| Formula | Space group | Theory | Remark | Formation energy [eV/atom] |
|---|---|---|---|---|
| NbPt$_5$Pd$_2$ | No. 139 | LAK | doubtful: it includes the strain energy of another functional's geometry | -0.38 |